{"formula": "monoclinic GeSi11C2", "sg": "Cm, monoclinic", "case": "neutral antisite Si on the C sublattice (Si_C) (site 2 of 2), 28-atom cell", "xc": "DFT (LDA)", "DOS within ~0.4 eV of EF [states/eV per atom]": 0.057}
{"formula": "Li2AlGaTe4", "sg": "I-4", "xc": "r²SCAN+D3(BJ)", "remark": "doubtful: it includes the strain energy of another functional's geometry", "enthalpy of formation [eV atom⁻¹]": -0.78}
{"formula": "tetragonal AuGaTe2", "sg": "I-42d, tetragonal", "case": "neutral Au vacancy (V_Au), 32-atom cell, from the pure elements", "xc": "AM05", "remark": "doubtful: it includes the strain energy of another functional's geometry", "defect formation enthalpy ΔHf [eV]": -0.37}
{"formula": "rhombohedral Mg2CdZnTe4", "sg": "R3m, rhombohedral", "xc": "hybrid DFT (HSE06)", "calculated E_gap [eV]": 2.06}
{"formula": "trigonal BeZn2Se2Te", "sg": "P3m1, trigonal", "case": "(11-20) surface, 9.9 Å film", "xc": "DFT (LDA)", "IP [eV]": 5.77}
{"formula": "γ-InSe", "sg": "R3m, rhombohedral", "xc": "r²SCAN+D3(BJ)", "enthalpy of formation [eV atom⁻¹]": -0.66, "experimental value": "formation enthalpy -118 kJ/mol (rhombohedral, 298 K)"}
{"formula": "trigonal Ga7AlTe3Se5", "sg": "P3m1, trigonal", "xc": "BEEF-vdW", "bulk modulus K [GPa]": 19}
{"formula": "γ-Y2Si2O7", "sg": "P21/c", "xc": "B3PW91", "calculated largest eigenvalue gap in the neighborhood of the Fermi level [eV]": 7.046, "calculated energy separation between the highest filled and lowest empty states [eV]": 7.046}
{"formula": "HfS", "sg": "I41md", "case": "(110) surface, 8.3 Å film", "xc": "PET-OMat-S (machine-learned potential)", "specific surface energy [J m⁻²]": 1.43}
{"formula": "CaZrN2", "sg": "R-3m", "case": "neutral H interstitial, 28-atom cell, from the pure elements", "xc": "r²SCAN+D3(BJ)-ATM", "defect formation enthalpy ΔHf [eV]": 0.78}
{"formula": "hexagonal Yb3AuIn3Ge2", "sg": "P-62m, hexagonal", "case": "(10-10) surface, 18.9 Å film", "xc": "PET-OMat-S (machine-learned potential)", "specific surface energy [J m⁻²]": 0.68}
{"formula": "cubic Ga4As3Bi", "sg": "P-43m, cubic", "xc": "DFT-PBEsol", "volume [Å³/atom]": 24.8}
{"formula": "Sc2Pt3Al", "sg": "R-3m", "case": "neutral O interstitial, 24-atom cell, from the pure elements", "xc": "MACE-MPA-0 (machine-learned potential)", "defect formation enthalpy ΔHf [eV]": -3.04}
{"formula": "monoclinic Hf2ZrTiN4", "sg": "C2/m, monoclinic", "xc": "MACE-MPA-0 (machine-learned potential)", "enthalpy of formation [eV atom⁻¹]": -1.77}
{"formula": "orthorhombic Ni8AgCu4Sn3", "sg": "Pmmm, orthorhombic", "xc": "vdW-DF3-opt2", "DOS within ~0.4 eV of EF [states/eV per atom]": 0.474}
{"formula": "Hf3RhCo2Al3", "case": "(10-10) film, about 12 Å thick (on the ordered crystal's own axes), with Ti for the outermost Hf", "xc": "OFR2", "workfunction [eV]": 3.98}